Computed values

| Formula | Symmetry | Method | Calculated least direct gap [eV] |
|---|---|---|---|
| PbHfF₆ | R-3m | HSE06 | 7.30 |
| CsTlF₂ | C2/c | HSE06 | 4.72 |